r²SCAN predicts that EuCd [Pm3̄m] (remark: metallic, and in good metals electrons carry most of the heat) has a carrier thermal conductivity LσT at 300 K calculated with PBEsol of 37 W/m-K, a K/μ of 1.61, a speed of sound (longitudinal) of 2.91 km/s, a shear wave velocity of 1.70 km/s, a mean sound velocity vm of 1.88 km/s, a θD of 181 K and a glass limit of κ_lat of 0.37 W/m-K.
r²SCAN predicts that ScPd₅As [P4/mmm] (remark: metallic, and in good metals electrons carry most of the heat) has a κe (Wiedemann–Franz, 300 K) of 43 W/m-K, a K/μ of 2.61, a speed of sound (longitudinal) of 5.00 km/s, a shear wave velocity of 2.52 km/s, a mean sound velocity vm of 2.82 km/s, a θD of 333 K and a glass limit of κ_lat of 0.88 W/m-K.
r²SCAN gives ZrNiCuSi₂ [I4̄m2] (remark: metallic, and in good metals electrons carry most of the heat) a κe (Wiedemann–Franz, 300 K) of 59 W/m-K, a K/μ of 1.84, a speed of sound (longitudinal) of 6.76 km/s, a shear wave velocity of 3.80 km/s, a mean sound velocity vm of 4.23 km/s, a θD of 524 K and a glass limit of κ_lat of 1.4 W/m-K.
r²SCAN gives Sc₂Ti₂N₃ [C2/m] (remark: metallic, and in good metals electrons carry most of the heat) a κe (Wiedemann–Franz, 300 K) of 17 W/m-K, a K/μ of 1.38, a speed of sound (longitudinal) of 9.11 km/s, a shear wave velocity of 5.53 km/s, a mean sound velocity vm of 6.11 km/s, a θD of 795 K and a glass limit of κ_lat of 2.1 W/m-K.
r²SCAN gives VPd₂Ag [P4/mmm] (remark: metallic, and in good metals electrons carry most of the heat) a carrier thermal conductivity LσT at 300 K calculated with PBEsol of 36 W/m-K, a K/μ of 2.78, a speed of sound (longitudinal) of 4.61 km/s, a shear wave velocity of 2.27 km/s, a mean sound velocity vm of 2.55 km/s, a θD of 306 K and a glass limit of κ_lat of 0.83 W/m-K.
r²SCAN predicts that RhGa4Al [I4/mcm] (remark: metallic, and in good metals electrons carry most of the heat) has a κe (Wiedemann–Franz, 300 K) of 13 W/m-K, a K/μ of 3.20, a speed of sound (longitudinal) of 4.59 km/s, a shear wave velocity of 2.15 km/s, a mean sound velocity vm of 2.42 km/s, a θD of 284 K and a glass limit of κ_lat of 0.77 W/m-K.
r²SCAN predicts that ScHf₃Si₄ [Pm] (remark: metallic, and in good metals electrons carry most of the heat) has a κe (Wiedemann–Franz, 300 K) of 22 W/m-K, a K/μ of 1.63, a speed of sound (longitudinal) of 5.60 km/s, a shear wave velocity of 3.25 km/s, a mean sound velocity vm of 3.61 km/s, a θD of 417 K and a glass limit of κ_lat of 1.0 W/m-K.
r²SCAN gives NbAu3 [P4/mmm] (remark: metallic, and in good metals electrons carry most of the heat) a κe (Wiedemann–Franz, 300 K) of 54 W/m-K, a K/μ of 4.11, a speed of sound (longitudinal) of 3.68 km/s, a shear wave velocity of 1.58 km/s, a mean sound velocity vm of 1.78 km/s, a θD of 204 K and a glass limit of κ_lat of 0.56 W/m-K.
r²SCAN gives ThHg2 [P63/mmc] (remark: metallic, and in good metals electrons carry most of the heat) a κe at 300 K (Wiedemann–Franz, PBEsol+SOC) of 9.9 W/m-K, a K/μ of 2.27, a speed of sound (longitudinal) of 3.21 km/s, a shear wave velocity of 1.69 km/s, a mean sound velocity vm of 1.89 km/s, a θD of 190 K and a glass limit of κ_lat of 0.42 W/m-K.
r²SCAN predicts that Ni₃Au₂Sn₂ [R3̄m] (remark: metallic, and in good metals electrons carry most of the heat) has a κe (Wiedemann–Franz, 300 K) of 57 W/m-K, a K/μ of 3.93, a speed of sound (longitudinal) of 3.96 km/s, a shear wave velocity of 1.73 km/s, a mean sound velocity vm of 1.95 km/s, a θD of 232 K and a glass limit of κ_lat of 0.66 W/m-K.
r²SCAN gives L12 TmTl₃ (remark: metallic, and in good metals electrons carry most of the heat) a κe (Wiedemann–Franz, 300 K) of 43 W/m-K, a K/μ of 3.64, a speed of sound (longitudinal) of 2.46 km/s, a shear wave velocity of 1.10 km/s, a mean sound velocity vm of 1.25 km/s, a θD of 125 K and a glass limit of κ_lat of 0.30 W/m-K.
r²SCAN predicts that Ni₃In₂Sn [P6/mmm] (remark: metallic, and in good metals electrons carry most of the heat) has a κe (Wiedemann–Franz, 300 K) of 79 W/m-K, a K/μ of 2.28, a speed of sound (longitudinal) of 4.75 km/s, a shear wave velocity of 2.50 km/s, a mean sound velocity vm of 2.79 km/s, a θD of 323 K and a glass limit of κ_lat of 0.82 W/m-K.
r2SCAN+rVV10 gives Sr2CaInO [P4/mmm] (remark: metallic, and in good metals electrons carry most of the heat) a charge-carrier thermal conductivity LσT at 300 K calculated with r²SCAN of 19 W/m-K, a K/μ of 1.44, a speed of sound (longitudinal) of 4.53 km/s, a shear wave velocity of 2.72 km/s, a mean sound velocity vm of 3.01 km/s, a θD of 302 K and a glass limit of κ_lat of 0.63 W/m-K.
r²SCAN predicts that Pd₂AuZn [P4/mmm] (remark: metallic, and in good metals electrons carry most of the heat) has a κe (Wiedemann–Franz, 300 K) of 210 W/m-K, a K/μ of 3.55, a speed of sound (longitudinal) of 4.14 km/s, a shear wave velocity of 1.87 km/s, a mean sound velocity vm of 2.11 km/s, a θD of 254 K and a glass limit of κ_lat of 0.72 W/m-K.
r²SCAN predicts that HoNiP [P6₃/mmc] (remark: metallic, and in good metals electrons carry most of the heat) has a κe (Wiedemann–Franz, 300 K) of 25 W/m-K, a K/μ of 1.96, a speed of sound (longitudinal) of 5.18 km/s, a shear wave velocity of 2.85 km/s, a mean sound velocity vm of 3.18 km/s, a θD of 372 K and a glass limit of κ_lat of 0.94 W/m-K.
r²SCAN predicts that Ti₂N [P3̄1m] (remark: metallic, and in good metals electrons carry most of the heat) has a κe (Wiedemann–Franz, 300 K) of 7.0 W/m-K, a K/μ of 2.05, a speed of sound (longitudinal) of 8.38 km/s, a shear wave velocity of 4.56 km/s, a mean sound velocity vm of 5.08 km/s, a θD of 658 K and a glass limit of κ_lat of 1.8 W/m-K.